Computed values

When the CHCNCH* fragmentation step giving CHNC* + CH* on an Ir(111) slab is calculated with rev-vdW-DF2, the C–C distance at the transition state (breaking bond) is 1.89 angstrom, the absolute value of the transition-state imaginary frequency, frozen slab is 556 cm-1, the q_Bader(ads) at the TS is -0.57 e and the ZPE correction to E_a,fwd is -0.08 eV. We ran r²SCAN+rVV10 on wurtzite ZnO with 66.7% Mg on the cation sublattice ((0001) thin film under 0% biaxial strain, one quasirandom Mg32Zn16O48 supercell, monodomain state) (remark: not checked against measurements) and found that its piezoelectric tensor component e33 is 1.66 C m⁻², its piezoelectric tensor component e31 is -0.68 C m⁻², its piezoelectric tensor component e15 is -0.44 C m⁻² and its e31,f piezoelectric coefficient of a substrate-clamped film is -1.73 C m⁻². We ran rev-vdW-DF2 with spin-orbit coupling on monolayer GaS on a polar monolayer of CuInP2S6 (√3×√3 on 1×1 cells, rotated by 30°, the polar layer strained to fit, the polar layer's dipole away from GaS, which lies on its side without the Cu) (remark: not checked against measurements) and found that its valence band maximum of GaS relative to that of the polar layer is 0.158 eV, its E_V − E_vac for GaS (E_vac taken beneath the polar layer) is -5.941 eV, its energy of the GaS conduction band minimum minus that of the polar layer is 1.169 eV and its conduction band edge E_c of GaS with respect to the vacuum level beneath the polar layer is -3.530 eV. When a bilayer of α-In2Se3-type Ga2Se3 (fourfold side down) in AbBcA BaAcB stacking (bottom-up stacking notation, uppercase anions) is calculated with LDA (remark: not checked against measurements; rough, as the gap is nearly or fully closed), the valence band edge referenced to the upper vacuum level is -6.171 eV and the CBM vs. vacuum (top surface) is -6.104 eV. When the reaction Al(CH3CH(CH2)CH3)F* → Al(CH3CH(CH2)CH3)* + F* on Al-terminated Al3Ti(110) is calculated with harmonic transition-state theory on r²SCAN+rVV10//rev-vdW-DF2 (remark: the same calculation in rev-vdW-DF2 missed its lab check on barriers), the log10 of the forward rate constant in s⁻¹ at 200 °C is 6.6, the log10 of the forward rate constant in s⁻¹ at 300 °C is 7.7, the log10 of the forward rate constant in s⁻¹ at 400 °C is 8.5 and the base-10 logarithm of the per-site reverse rate constant in s⁻¹ at 300 °C and unit coverages is 11.5. When the reaction Hf(NMe2)4 → C8H23HfN4* + H* (by C-H scission; Hf(NMe2)4 = tetrakis(dimethylamido)hafnium) at a full inhibitor layer of 1,3-dimethylimidazol-2-ylidene (bound by IMe → C5H7N2* + ½ H2; 3.8 per nm²), less one molecule per cell, on pristine Ru(0001) (1.57 nm² of surface per supercell) is calculated with optB88-vdW//r²SCAN+rVV10 (remark: not checked against measurements), the transition-state level, with the zero of energy at the separated reactants is 0.26 eV, the transition-state energy relative to the adsorbed state is 1.48 eV, the ΔE‡ shift of the TS level by the inhibitor (inhibited − uninhibited, best site on each) is 2.99 eV and the adsorbed-product state energy with respect to the isolated reactants is -0.58 eV. When wurtzite GaN with Ca on 8.33% of the cation sites and Ti on 8.33% of the cation sites ((0001) film at -2% biaxial strain, one quasi-random Ga40Ca4Ti4N48 cell) is calculated with r²SCAN (remark: not checked against measurements), the k_t² is 1.7 %. When the gas-phase DI channel e⁻ + HfOBr2 → 2e⁻ + HfBr2⁺ + O is calculated with ωB97M-V//ωB97X-D3(BJ) (remark: not checked against measurements), the thermodynamic threshold (T = 0 K) is 14.73 eV.